Computed values

Formula & Space group & System & Functional & Remark & Result \\
\hline
GaN & P63mc & interstitial Na at the threading screw (c-type) dislocation, Burgers vector [0001], line along [0001], lowest core structure found, one defect per 10.4 Å of line & HSE06 on r2SCAN geometries & not checked against measurements & stable q (core site, EF − EV = Eg/2) 1 e; lowest-formation-energy charge state in the bulk crystal, EF at midgap 1 e; (+1/-1) transition level above the bulk valence band maximum for the defect at the dislocation core 2.18 eV \\
β-Si3N4 & - & substitutional Ag impurity at the Si site, charge -1, spin 1, about Cs symmetry, nucleus: N with 2 Si at 1.67 to 1.68 Å and 1 Ag at 2.08 Å, 2.08 Å from the atom with the most spin & HSE06 & the sign means little, as η is near 1 & e²Qq/h (¹⁴N) -3.68 MHz; η 0.94 \\
fragmentation of adsorbed CH3NH into CH3 and NH adspecies on Al-terminated Ni2Al3(10-11) & - & - & harmonic transition-state theory on r2SCAN+rVV10//rev-vdW-DF2 & the same calculation in rev-vdW-DF2 missed its lab check on barriers & decadic logarithm of the forward rate coefficient in s⁻¹ at 200 °C -9.8; decadic logarithm of the forward rate coefficient in s⁻¹ at 300 °C -5.6; decadic logarithm of the forward rate coefficient in s⁻¹ at 400 °C -2.7; common logarithm of the rate constant of the back reaction in s⁻¹ per site, at 300 °C and unit coverages -15.0 \\
hexagonal MoSe2 (2H, P63/mmc) with 6.25% Cl occupancy of the Se site (2.0×10²¹ Cl atoms/cm³) & - & no SOC, bulk layered, periodic neutral dopants at the undoped r2SCAN+rVV10 lattice constants, 3m site & r2SCAN on r2SCAN+rVV10 geometries & the same calculation in HSE06 missed its lab check; another form is close in energy, and other methods may prefer it & optical effective mass for E ∥ c (pure host, rigid bands, equal electron count) 0.777 m₀; optical effective mass perpendicular to the c axis (undoped host, rigid bands, same electron concentration) 0.782 m₀ \\